Computed values

The (100) facet of cubic Cs2Mg2S3O12 [P213] was studied in r2SCAN meta-GGA, where its specific surface energy equals 0.55 J/m².
Within G0W0 from r2SCAN, before the exciton, triclinic GeTe2Se2S6O18F6 [P-1] is found to have a calculated fundamental gap from G0W0 without electron–hole interaction of 3.77 eV.
Within PBE0, orthorhombic Ti2O3F2 [Immm] is found to have a volume of 12.7 Å3/atom.
ScTiTaMoC4 [P63mc] (spin-orbit: if heavy) was studied in the Boltzmann equation for a metal (r2SCAN, scaled by Ziman's formula, with PBEsol's spin-orbit correction), where its phonon-limited resistivity at 77 K from the Ziman formula (r2SCAN, including any spin-orbit correction) equals 3.89 μΩ-cm.
hexagonal V6ON5 [P-62m] was studied in GGA-PBEsol, where its magnetic moment equals 0.00 Bohr magnetons per atom.
Within anisotropic Eliashberg theory in r2SCAN, PdPb3Bi2 [P4/nmm] is found to have a superconducting transition temperature from anisotropic Eliashberg theory with the r2SCAN functional of 6.4 K.
Within r2SCAN meta-GGA, the (10-10) facet of trigonal platinum monoboride [P-3m1] is found to have a WF of 5.45 eV.
Ti2SnO6 [C2/c] was studied in HSE06, on the structure from r2SCAN, where its high-frequency dielectric constant (HSE06) equals 4.95.
orthorhombic PtCo2 [Pnma] was studied in r2SCAN meta-GGA, where its calculated band gap Eg equals 0.00 eV.
cubic BeOs2Ti [Fm-3m] was studied in GGA-PBEsol, where its magnetic moment equals 0.00 Bohr magnetons per atom.
Within r2SCAN meta-GGA, HoTm6S8 [Fm-3m] (remark: 4f moments left out) is found to have a magnetic moment of 0.00 Bohr magnetons per atom.
tetragonal TaTiSr2O6 [I4/m] was studied in r2SCAN meta-GGA, where its magnetic moment equals 0.00 Bohr magnetons per atom.
Within r2SCAN+rVV10, rhombohedral GaGeAsSe [R3m] is found to have a calculated minimum direct band gap of 0.93 eV.
orthorhombic holmium chromite [Pnma] was studied in r2SCAN+U (remark: 4f moments left out), where its magnetic moment equals 0.00 Bohr magnetons per atom.
cubic BiPt2Sc2Sb [F-43m] was studied in HSE06 hybrid DFT, where its volume equals 21.9 Å3/atom.
Within HSE06 hybrid DFT, monoclinic Nb2Ti3Cu2O12 [P21/c] is found to have a volume of 12.1 Å3/atom.